Simulation summary

| compound | space group | measured | method | result |
|---|---|---|---|---|
| CuMgScS3 | #160 | - | r2SCAN+rVV10 | density 3.53 g/cc; energy relative to the most stable decomposition products 37 meV per atom; E_coh per atom 4.76 eV atom⁻¹; density of states at the Fermi level 0.10 per eV per atom |
| Co4BP | #174 | - | r2SCAN | density 7.95 g/cc; energy relative to the most stable decomposition products 98 meV per atom; E_coh per atom 4.97 eV atom⁻¹; density of states at the Fermi level 0.19 per eV per atom |
| Sc6CoSn2 | #189 | - | PBE | density 4.73 g/cc; energy relative to the most stable decomposition products 24 meV per atom; E_coh per atom 4.49 eV atom⁻¹; density of states at the Fermi level 1.44 per eV per atom |
| K2Pt3S4 | Fddd | - | r2SCAN | density 6.11 g/cc; energy relative to the most stable decomposition products 34 meV per atom; E_coh per atom 4.23 eV atom⁻¹ |
| Hf3Mo2Ga4 | #193 | - | r2SCAN | density 11.01 g/cc; E_coh per atom 5.08 eV atom⁻¹; density of states at the Fermi level 0.45 per eV per atom |
| Cd3Ni4O8 | #166 | - | r2SCAN | density 6.94 g/cc; energy relative to the most stable decomposition products 66 meV per atom; E_coh per atom 4.09 eV atom⁻¹ |
| AgPdO3 | #148 | - | PBEsol | density 7.31 g/cc; density of states at the Fermi level 0.76 per eV per atom |
| Cs2Mn3S4 | C222 | Cs2Mn3S4 (orthorhombic, Ibam): density 3.83 g/cm³ (single crystal, pycnometry) | r2SCAN | density 3.91 g/cc; energy relative to the most stable decomposition products 14 meV per atom; E_coh per atom 3.86 eV atom⁻¹ |
| CrPdAs | #129 | - | PBE | density 8.20 g/cc; energy relative to the most stable decomposition products 125 meV per atom; E_coh per atom 3.73 eV atom⁻¹; density of states at the Fermi level 0.17 per eV per atom |
| VMoC2 | #166 | - | r2SCAN | density 7.36 g/cc; energy relative to the most stable decomposition products 183 meV per atom; E_coh per atom 6.58 eV atom⁻¹; density of states at the Fermi level 0.55 per eV per atom |
| ScCrO3 | #5 | - | r2SCAN | density 4.51 g/cc; E_coh per atom 6.29 eV atom⁻¹ |
| RbBaBi | #194 | - | r2SCAN+rVV10 | density 5.77 g/cc; energy relative to the most stable decomposition products -63 meV per atom; E_coh per atom 2.80 eV atom⁻¹ |